DFT results

formula, symmetry, theory, volume [Å³ per atom]
Ba2ZrRuO6, C2/m, PBE, 14.4
CsKCl2, C2/m, LDA, 28.5